Calculated properties

When SrCaZr2O6 (I-42m) is calculated with PBE, the theoretical density is 4.887 g/cm^3, the mean nearest-neighbour (NN) spacing is 2.191 Å, the unit-cell edge length a is 5.748 Å, the cell length c is 8.354 Å and the Zr–neighbour distance averaged over the 6 closest atoms is 2.101 Å.